DFT results

- hydroxylated α-cristobalite SiO2(101) (single silanols, 4.9 OH/nm²), band of the bend of OH bonded to Si (mixed with the Si-O stretch of OH bonded to Si; the higher in wavenumber of 2 such; one mode per cell) at the reacting site before the step O-SiH2I* + H2O → O-SiH2(OH)* + HI (earlier: SiH2I2 binds at O-H and loses I as HI), simulation cell of 1.6 nm²: r²SCAN+rVV10 (remark: not checked against measurements) infrared intensity (per cell, field normal to the surface) 160 km/mol